gas-phase electron–SF4Br collision process yielding the SF3Br⁺ fragment ion, a neutral F atom and 2 free electrons / PBE0-D3(BJ)//ωB97X-D3(BJ) (remark: not checked against measurements; a species has a lower, rearranged form; the neutral has a lower form) / thermochemical threshold E_th(0 K) 11.34 eV
elementary step SiCl2I2* → SiClI2* + Cl* on the Si-terminated (011) surface of MnP-type RhSi (axes b < a < c) / harmonic transition-state theory on RPBE//rev-vdW-DF2 (remark: a reactant or product has no intact minimum; further bonds break past the saddle) / log10 of the reactive sticking coefficient at 300 °C -9.8
the aqueous cleavage of the Si-Si bond of Si(SiH3)(OH)2-SiH3 (a cluster model of silicon) by HF with H3O⁺, 3 further explicit waters, etchant at 1 mol/L, its parts already together, associative path / B3LYP-D4/C-PCM (remark: this method missed its lab check) / Gibbs free energy rise ΔG (25 °C, between the two barrier-defining points of ωB97M-V) 102.4 kJ/mol
an extra La atom in fluorosilicate glass (SiOF) with 7% F, Fermi level at mid-gap / r²SCAN (remark: not checked against measurements; the glass is a bond-switching model) / energetically favoured charge state 1 e
clean NiSi(010) (Pnma setting, b the shortest axis), C atom (bonded to H and 2 C, and to Ni of the surface) of intact adsorbed acetylacetone (enol), coverage 0.89 per nm² / r2SCAN on r2SCAN+rVV10 geometries (remark: the thin slab distorts; the surface is metastable, as it has a lower form) / net Bader charge of the carbon atom in the ground state -0.08 e / final-state partial charge on C from Bader analysis, including the charge of the core hole -1.23 e / adsorbate's uptake of Bader electrons in response to core ionisation (overstates the charge transfer) 0.70
dissociation of adsorbed CH3OH into adsorbed CH3O and H on Mo(110) with 1.7 preadsorbed ethylbenzene molecules per nm², 1.75 nm² cell, PhEt: ethylbenzene / harmonic transition-state theory on RPBE//rev-vdW-DF2 (remark: the search may have missed a lower arrangement of the layer) / log10 of the site-normalized backward rate constant in s⁻¹ at unit coverages, 300 °C -0.8
gaseous Si(iPr)F2, name: difluoro(isopropyl)silicon / ωB97M-V//ωB97X-D3(BJ) / Si 3p character of the excess-electron orbital in the relaxed anion 42 % / Si 3s character of the excess-electron orbital in the relaxed anion 24 % / C 2p character of the excess-electron orbital in the relaxed anion 13 % / F 2p character of the excess-electron orbital in the relaxed anion 9 % / H 1s character of the excess-electron orbital in the relaxed anion 4 % / fraction of the relaxed anion's excess-electron orbital outside the occupied free-atom shells 5 %
SiO adsorbate on the Co/Si-terminated CoSi(100) facet / rev-vdW-DF2 / nearest surface Si distance from adsorbate O 1.75 angstrom / nearest surface Co distance from adsorbate Si 2.21 angstrom / shortest Si_ads–Si_surf distance 2.62 angstrom / internal O-Si bond length of the adsorbate 1.68 angstrom